First-principles data

At the HSE06@PBE level, a neutral vacancy on the Se sublattice in a sheet of TlGaSSe (36 atoms per supercell) (remark: doubtful) shows an electron affinity of 4.56 eV.
According to GGA-PBE, the (001) surface plane of C54 TiSi$_2$ (10.6-Å-thick slab) has a density of states within about 0.2 eV of the Fermi level of 0.563 states/eV per atom.
According to GGA-PBEsol, the (111) surface plane of fluorite-type PtAl$_2$ (space group Fm$\bar{3}$m) (17.0-Å-thick slab) has a work function of 4.21 eV.
According to GGA-PBEsol, a Sn atom occupying a Ti lattice site (site 2 of 2) in orthorhombic Zr$_3$Ti$_4$N$_7$ (space group Immm) (Sn doping level: 25%) has a density of states within about 0.4 eV of the Fermi level of 0.376 states/eV per atom.